1. (101)-oriented alpha-cristobalite SiO2 with a silanol number of 4.9 OH/nm2 (all single silanols), reaction O-SiH2(NHtBu)* + HCOOH → O-SiH2(O2CH)* + tBuNH2 (co-reactant's ligand exchange; following O-H* + SiH2(NHtBu)2 → O-SiH2(NHtBu)* + tBuNH2; the grafted Si is bonded to one O of the surface), 1.63 nm² cell: r²SCAN+rVV10 (remark: the saddle covers only a later part of the step; so low a frequency is only rough) TS imaginary frequency (lower bound) 76 1/cm